First-principles data

monoclinic HfO2 [P21/c], S on O's site next to Zr on Hf's site, charge -1, spin 1/2, on the O site with 3 Hf at a mean 2.08 Å, about C1 symmetry, nucleus: O with 3 Hf at 2.13 to 2.25 Å and 1 Zr at 2.18 Å, 2.18 Å from the atom with the most spin by HSE06 → principal ¹⁷O hyperfine value (smallest in size) 6.10 MHz, principal ¹⁷O hyperfine value (middle in size) 8.65 MHz, principal ¹⁷O hyperfine value (largest in size) -11.2 MHz, core-polarization part of the isotropic ¹⁷O hyperfine coupling 2.86 MHz
alpha-quartz SiO$_2$, hafnium-hafnium pair (Hf$_\text{Si}$–Hf$_\text{Si}$), charge +1, spin 1/2, about C1 symmetry, nucleus: O with 1 Si at 1.61 Å and 1 Hf at 1.90 Å, 2.51 Å from the atom with the most spin by HSE06 → principal ¹⁷O hyperfine value (smallest in size) 1.44 MHz, principal ¹⁷O hyperfine value (middle in size) 1.83 MHz, principal ¹⁷O hyperfine value (largest in size) -25.7 MHz, core-polarization part of the isotropic ¹⁷O hyperfine coupling 7.38 MHz
α-Al2O3 [R-3c], Ge on Al's site next to La on Al's site, charge 0, spin 1/2, about C1 symmetry, nucleus: O with 3 Al at 1.84 to 1.96 Å and 1 Ge at 1.94 Å, 1.94 Å from the atom with the most spin by HSE06 (remark: this charge is never the stable one) → principal ¹⁷O hyperfine value (smallest in size) -118 MHz, principal ¹⁷O hyperfine value (middle in size) -118 MHz, principal ¹⁷O hyperfine value (largest in size) -188 MHz, core-polarization part of the isotropic ¹⁷O hyperfine coupling 17.3 MHz
monoclinic ZrO2 [P21/c], Si on Zr's site next to Ta on Zr's site, charge 0, spin 1/2, about C1 symmetry, nucleus: O with 1 Si at 1.69 Å and 2 Zr at 2.13 to 2.18 Å, 1.69 Å from the atom with the most spin by HSE06 (remark: this charge is never the stable one) → principal ¹⁷O hyperfine value (smallest in size) -26.9 MHz, principal ¹⁷O hyperfine value (middle in size) -27.5 MHz, principal ¹⁷O hyperfine value (largest in size) -52.8 MHz, core-polarization part of the isotropic ¹⁷O hyperfine coupling 6.24 MHz
β-Ga2O3 [C2/m], F on O's site next to Li on Ga's site, charge +1, spin 1, on the Ga site with 4 O at a mean 1.84 Å and the O site with 3 Ga at a mean 1.91 Å, about Cs symmetry, nucleus: O with 3 Ga at 1.85 to 2.00 Å, 2.48 Å from the atom with the most spin, mean of 2 alike by HSE06 → principal ¹⁷O hyperfine value (smallest in size) -5.84 MHz, principal ¹⁷O hyperfine value (middle in size) -5.95 MHz, principal ¹⁷O hyperfine value (largest in size) -43.0 MHz, core-polarization part of the isotropic ¹⁷O hyperfine coupling 10.5 MHz